Calculated properties

We ran r²SCAN on HSE06 geometries on a zirconium-on-hafnium substitution adjacent to a silicon-on-hafnium substitution in monoclinic hafnium oxide [P2_1/c] (charge -1, spin 1/2, about C1 symmetry, nucleus: O with 1 Si at 1.70 Å, 1 Hf at 2.12 Å and 1 Zr at 2.14 Å, 1.7 Å from the atom with the most spin) (remark: in a test radical the isotropic part was over 25% off the all-electron value) and found that its ¹⁷O Fermi contact term is -33.0 MHz and its ¹⁷O dipolar hyperfine coupling T (A∥ = a_iso + 2T) is -7.52 MHz.